Computed values

Calculations on neutral V_N (next to 2 Hf, 2 Nb and 2 Zr) in Hf₂ZrNbN₄ [P4/mmm] (supercell size: 32 atoms) with OFR2 yield an electronic DOS in a window of about ±0.4 eV centered on the Fermi energy of 0.355 states/eV per atom.

With GGA-PBEsol, we obtain for Ga_Si in TiOsRuSi [F4̄3m] (substitution level 1/8) a substitution energy E_sub of 0.91 eV.

With r2SCAN+rVV10+SOC, we obtain for a neutral Pd vacancy in HfRhPdSn [F-43m] (32-atom cell, from the pure elements) a formation energy E_f of 0.74 eV.

Calculations on the (010) surface of BaSr2RhO5 [Immm] (8.9 Å film) with optPBE-vdW yield an electronic DOS in a window of about ±0.2 eV centered on the Fermi energy of 0.339 states/eV per atom, a spin polarization near E_F of -58.98 % and a maximum local spin moment of 0.752 μB.

With r²SCAN, we obtain for CoPtF₆ [R3̄] a total magnetic moment per atom of 0.38 Bohr magnetons per atom.

Calculations on the (110) facet of TiFe₃Al₂ [P4/mmm] (slab thickness = 12.2 Å) with r²SCAN (remark: doubtful) yield a WF of 4.63 eV.

Calculations on the (100) facet of KInTe₂ [I4/mcm] (slab thickness = 12.8 Å) with GGA-PBEsol yield an E_vac − E_CBM of 4.03 eV.

With HSE, we obtain for the (100) facet of Pd₃Bi [Pmma] (slab thickness = 21.1 Å) a theoretical band gap of 0.00 eV.

Calculations on Mg8S6TeSe [I-42m] with GGA-PBEsol yield an isotropic Poisson ratio (VRH) of 0.361, a longitudinal sound velocity v_l (polycrystalline) of 5.427 km/s, a polycrystalline shear wave velocity of 2.528 km/s and a Debye temperature Θ_D from the average sound velocity of 293.3 K.

With GGA-PBEsol, we obtain for a thin (010)-oriented layer of IrTe₅ (around 8 angstroms thick, outermost tellurium swapped out for selenium) an average nearest-neighbor distance of 2.585 Å, a thickness t measured between outermost atomic centres of 5.951 Å and a substituent–host nearest-neighbor distance in the film of 2.348 Å.

With GGA-PBEsol, we obtain for Ti₄Cu₅Ag [Cmmm] a formation energy from the elements of -0.03 eV/atom.

Calculations on IrCu₇ [Pmmm] with GGA-PBEsol yield an electronic DOS in a window of about ±0.4 eV centered on the Fermi energy of 0.481 states/eV per atom.